Computed values

the gas-phase dissociative ionization e⁻ + RhCl2Br → RhClBr⁺ + Cl + 2 e⁻ | PBE0-D3(BJ)//ωB97X-D3(BJ) (remark: not checked against measurements; a ground state's spin is unsure) | thermochemical threshold E_th(0 K) 11.89 eV
gas-phase dissociative ionization e⁻ + thd → (CH3)3CCCHC(O)C(CH3)3⁺ + O + 2 e⁻, parent molecule: the neutral radical of the 2,2,6,6-tetramethyl-3,5-heptanedionato ligand | r²SCAN-D4//ωB97X-D3(BJ) (remark: not checked against measurements) | thermochemical threshold E_th(0 K) 12.24 eV
gas-phase ion-pair dissociation e⁻ + CH2FO → CH2F⁺ + O⁻ + e⁻, parent molecule: fluoromethoxy radical | r²SCAN-D4//ωB97X-D3(BJ) (remark: not checked against measurements) | thermochemical threshold E_th(0 K) 12.23 eV
the gas-phase dissociative ionization e⁻ + TeMe(vinyl) → TeMe⁺ + C2H3 + 2 e⁻ | CCSD(T)//ωB97X-D3(BJ) (remark: not checked against measurements) | thermochemical threshold E_th(0 K) 10.95 eV
gas-phase dissociative electron attachment e⁻ + FeCp(SiH3)(CO) → FeCp(CO) + SiH3⁻ | PBE0-D3(BJ)//ωB97X-D3(BJ) (remark: not checked against measurements) | thermochemical threshold E_th(0 K) 0.58 eV
F⁺ fragment ion production via e⁻ + CHF2CF2CHF2 → CHF2CF2CHF + F⁺ + 2e⁻ in the gas phase, parent molecule: 1,1,2,2,3,3-hexafluoropropane | r²SCAN-D4//ωB97X-D3(BJ) | thermochemical threshold E_th(0 K) 22.36 eV
the gas-phase dissociative electron attachment e⁻ + GaMe(SMe) → GaMe + SMe⁻ | PBE0-D3(BJ)//ωB97X-D3(BJ) (remark: not checked against measurements) | thermochemical threshold E_th(0 K) 0.20 eV
the gas-phase dissociative electron attachment e⁻ + BMe2(NHMe) → BMe(NHMe)⁻ + CH3 | B2GP-PLYP-D3(BJ)//ωB97X-D3(BJ) (remark: not checked against measurements) | thermochemical threshold E_th(0 K) 4.28 eV
gas-phase dissociative electron attachment e⁻ + MoO2(acac)2 → MoO2(acac) + acac⁻, acac: acetylacetonato | r²SCAN-D4//ωB97X-D3(BJ) (remark: not checked against measurements) | thermochemical threshold E_th(0 K) 0.62 eV
the gas-phase ion-pair formation e⁻ + SbO(OH) → SbO⁺ + OH⁻ + e⁻ | B2GP-PLYP-D3(BJ)//ωB97X-D3(BJ) (remark: not checked against measurements) | thermochemical threshold E_th(0 K) 9.85 eV
gas-phase ion-pair formation e⁻ + GaH(OMe)2 → Ga(OMe)2⁺ + H⁻ + e⁻ | CCSD(T)//ωB97X-D3(BJ) (remark: not checked against measurements) | thermochemical threshold E_th(0 K) 10.09 eV
NSi2H6⁻ + HfCl3 fragmentation channel in DEA to gaseous HfCl3(NSi2H6) | B2GP-PLYP-D3(BJ)//ωB97X-D3(BJ) (remark: not checked against measurements) | thermochemical threshold E_th(0 K) 2.29 eV
the gas-phase ion-pair formation e⁻ + Ti(MeCp)I3 → TiI3⁻ + MeCp⁺ + e⁻ | PBE0-D3(BJ)//ωB97X-D3(BJ) (remark: not checked against measurements; the double hybrid and the other functionals disagree; a ground state's spin is unsure) | thermochemical threshold E_th(0 K) 8.65 eV
gas-phase dissociative electron attachment e⁻ + CH2NHMe → CH2=NH + CH3⁻, parent molecule: methylaminomethyl radical | PBE0-D3(BJ)//ωB97X-D3(BJ) (remark: not checked against measurements) | thermochemical threshold E_th(0 K) 1.12 eV
gas-phase dissociative ionization e⁻ + B(allyl)Cl2 → BCl2 + allyl⁺ + 2 e⁻ | CCSD(T)//ωB97X-D3(BJ) (remark: not checked against measurements) | thermochemical threshold E_th(0 K) 11.91 eV
gas-phase EI fragmentation GeHBr2 + e⁻ → [GeHBr]⁺ + Br + 2e⁻ | ωB97M-V//ωB97X-D3(BJ) (remark: not checked against measurements) | thermochemical threshold E_th(0 K) 11.10 eV
the gas-phase ion-pair formation e⁻ + PtHMe3 → PtHMe2⁺ + CH3⁻ + e⁻ | ωB97M-V//ωB97X-D3(BJ) (remark: not checked against measurements) | thermochemical threshold E_th(0 K) 8.67 eV
the gas-phase dissociative ionization e⁻ + Br2 → Br⁺ + Br + 2 e⁻, parent molecule: bromine | B2GP-PLYP-D3(BJ)//ωB97X-D3(BJ) (remark: this method's mean absolute error is over its lab check's limit) | thermochemical threshold E_th(0 K) 13.47 eV
the gas-phase dissociative ionization e⁻ + Ir(C2H4)2 → Ir(C2H4)⁺ + C2H4 + 2 e⁻ | r²SCAN-D4//ωB97X-D3(BJ) (remark: not checked against measurements) | thermochemical threshold E_th(0 K) 10.02 eV
dissociative electron attachment to gas-phase SnH2Br yielding SnH2⁻ + Br | PBE0-D3(BJ)//ωB97X-D3(BJ) (remark: not checked against measurements) | thermochemical threshold E_th(0 K) 1.20 eV
gas-phase ion-pair formation e⁻ + BMe2(NH2) → BMe2⁺ + NH2⁻ + e⁻ | PBE0-D3(BJ)//ωB97X-D3(BJ) (remark: not checked against measurements) | thermochemical threshold E_th(0 K) 11.20 eV
gas-phase electron-impact dissociative ionization InCl2(NSi2H6) + e⁻ → NSi2H6⁺ (rearranged) + InCl2 + 2e⁻ | B2GP-PLYP-D3(BJ)//ωB97X-D3(BJ) (remark: not checked against measurements) | thermochemical threshold E_th(0 K) 9.03 eV
gas-phase dissociative electron attachment e⁻ + SnH3(SiMe3) → SnH3 + SiMe3⁻ | r²SCAN-D4//ωB97X-D3(BJ) (remark: not checked against measurements) | thermochemical threshold E_th(0 K) 2.06 eV
dissociative electron attachment to gas-phase SiOF yielding F⁻ and SiO | r²SCAN-D4//ωB97X-D3(BJ) (remark: not checked against measurements) | thermochemical threshold E_th(0 K) 0.61 eV